Calculated properties

V2GeC MAX phase by phonons alone in r²SCAN, at 300 K → electron mean free path at 300 K 4.6 nm
Sr2Cu2Br (P-6m2) by phonons alone in PBEsol, at 300 K → electron mean free path at 300 K 12.1 nm
Ca2RhH6 (Fm-3m) by phonons alone in PBEsol, at 300 K → electron mean free path at 300 K 19.0 nm
NaIr2Si2 (I4/mmm) by phonons alone in PBEsol, at 300 K → electron mean free path at 300 K 6.7 nm
PbTaSe2 (P-6m2) by phonons alone in PBEsol, at 300 K → electron mean free path at 300 K 7.8 nm
PtCdIn (I4/mmm) by phonons alone in PBEsol, at 300 K → electron mean free path at 300 K 14.1 nm
Ti2CSe (P63/mmc) by phonons alone in PBEsol, at 300 K → electron mean free path at 300 K 18.3 nm
Ca2MgPd2 (Immm) by phonons alone in PBEsol, at 300 K → electron mean free path at 300 K 22.2 nm
ordered Ba0.5Sr1.5Pt (R3m) by phonons alone in PBEsol, at 300 K → electron mean free path at 300 K 16.4 nm
Ru4CuGa3 (Im-3m) by phonons alone in PBEsol, at 300 K → electron mean free path at 300 K 5.4 nm
LuAlSi (Cmcm) by phonons alone in r²SCAN, at 300 K → electron mean free path at 300 K 14.4 nm
LuSiS (P4/nmm) by phonons alone in PBEsol, at 300 K → electron mean free path at 300 K 9.1 nm
YbCoIn5 (P4/mmm) by phonons alone in PBEsol, at 300 K → electron mean free path at 300 K 13.9 nm
Mo2GaAlB2 (Amm2) by phonons alone in PBEsol, at 300 K → electron mean free path at 300 K 11.3 nm
WBe2 (Fd-3m) by phonons alone in PBEsol, at 300 K → electron mean free path at 300 K 28.1 nm
LaPtCd2 (Cmcm) by phonons alone in PBEsol, at 300 K → electron mean free path at 300 K 8.4 nm
PdBe4Zn (F-43m) by phonons alone in PBEsol, at 300 K → electron mean free path at 300 K 17.1 nm
V7Pt (Pm-3) by phonons alone in r²SCAN, at 300 K → electron mean free path at 300 K 1.9 nm
ScRhH3 (Cmcm) by phonons alone in PBEsol, at 300 K → electron mean free path at 300 K 24.5 nm
Pt4Be3 (P4/mmm) by phonons alone in PBEsol, at 300 K → electron mean free path at 300 K 30.5 nm
La4P3Se (Pm-3m) by phonons alone in PBEsol, at 300 K → electron mean free path at 300 K 12.1 nm
ZrPd2 (I4/mmm) by phonons alone in r²SCAN, at 300 K → electron mean free path at 300 K 9.8 nm
NbH (Cccm) by phonons alone in PBEsol, at 300 K → electron mean free path at 300 K 13.2 nm